Computed values

Formula & Symmetry & Method & Result \\
\hline
Al2ThAs2Te2 & P-3m1 & HSE06+D3 & theoretical band gap Eg 0.96 eV \\
Th3Rh & Pnma & r2SCAN & cell volume per atom 28.4 Å³ per atom \\
Li3Mg2SbTe2 & I-4m2 & HSE06 & theoretical band gap Eg 2.56 eV \\
Zr3N3Br2Cl & C2/m & r²SCAN+rVV10 & total magnetic moment per atom 0.00 μ_B/atom \\
H3C–Si(CH2)–NH–Si–H dimer on a surface strained by +1.5% & - & PBE & destabilisation due to strain and steric congestion 1.41 eV per dimer; ionization potential 3.63 eV \\
ErTa3S6 & P6322 & r2SCAN & ρ_calc 7.59 g cm⁻³; E_hull (compound itself excluded from the hull) -66 meV atom⁻¹ \\
LiBa2TcO6 & Fm-3m & r²SCAN+rVV10 & ρ_calc 6.06 g cm⁻³; cohesion energy 5.45 eV per atom \\
InSe, doped with 10^17.68 cm⁻³ Cd, grown at 650 °C with anion share 0.77 and 10^0 bar of hydrogen & - & VASP (PBEsol with hybrid band edges) & common logarithm of the number of holes per cubic centimeter 1.023; log10 of the number of compensating elementary charges per cm³ 17.93; log10 concentration at the solubility limit (at./cm³) 18.45; chemical potential excess over saturation -0.234 eV \\